Calculated properties

a-InGaZnO<sub>4</sub> obtained at a quenching rate of 270 K ps⁻¹, O atom (bonded to 1 In and 3 Zn; to 4 Zn without the defect; 2.80 Å from the defect) at interstitial H (charge -1; as a hydroxyl; nearest metals Ga at 2.5 Å, Zn at 2.6 Å, Zn at 2.7 Å, In at 2.7 Å and Zn at 2.8 Å)
functional: r2SCAN
remark: such values missed their lab check; a learned potential made the glass; it may ionize in a larger cell; metals trap two of the electrons, and in HSE06 such forms are almost never as stable as charge +1; includes a lasting rearrangement of the glass
¹⁷O quadrupolar coupling constant C_Q: 3.02 MHz
quadrupolar asymmetry parameter η<sub>Q</sub>: 0.87